First-principles data

When hexagonal CsNa4Ba (P-6m2) is calculated with PET-MAD-S 1.6 (machine-learned potential), the shear modulus (Hill average) is 3.06 GPa, the Young's modulus (Hill average) is 7.89 GPa, the elastic constant C11 is 10.58 GPa, the elastic constant C12 is 4.48 GPa, the elastic constant C13 is 3.80 GPa and the elastic constant C33 is 10.33 GPa. We ran PET-OMat-S (machine-learned potential) on orthorhombic TiIrSi2 (Pmc2_1) and found that its shear modulus (Hill average) is 53.24 GPa, its Young's modulus (Hill average) is 144.9 GPa, its Poisson's ratio (Hill average) is 0.360, its longitudinal speed of sound in a polycrystal is 5.337 km/s, its transverse speed of sound in a polycrystal is 2.494 km/s and its elastic Debye temperature is 343.9 K. We ran PET-OMat-S (machine-learned potential) on rhombohedral Sr2PdPt3 (R-3m) and found that its shear modulus (Hill average) is 43.93 GPa, its Young's modulus (Hill average) is 115.5 GPa, its highest zone-centre vibration of the computed cell is 189.6 cm⁻¹, its energy of mixing from SrPt2 and SrPd2 in the Fd-3m structure is -3.399 meV/atom, its Poisson's ratio (Hill average) is 0.315 and its longitudinal speed of sound in a polycrystal is 3.721 km/s. When cubic Ag3AuCd4Sb4 (P-43m) is calculated with PET-OMAD-S (machine-learned potential), the shear modulus (Hill average) is 8.87 GPa, the Young's modulus (Hill average) is 25.53 GPa, the highest zone-centre vibration of the computed cell is 150.3 cm⁻¹, the Poisson's ratio (Hill average) is 0.439, the longitudinal speed of sound in a polycrystal is 3.072 km/s and the transverse speed of sound in a polycrystal is 1.015 km/s.